Co [P63/mmc], interstitial He, ferromagnetic, another low site, He next to 4 Co, 1.39 Å from the nearest ideal Co site; RPBE; shortest He-Co interatomic distance: 1.72 Å